Computed values

Crystal; Space group; Method; Remark; Result
ordered Si₀.₅Ge₂.₅C₂; Cm; LDA; -; cell volume per atom 13.1 Å3/atom
Au₄Cu₄In; I4/m; PET-OMat-S (machine-learned potential); "doubtful: it relaxed to a cell whose proportions differ from the given one's by over 8%; without LO-TO splitting"; maximum zone-center phonon frequency (no LO-TO splitting) 200 cm⁻¹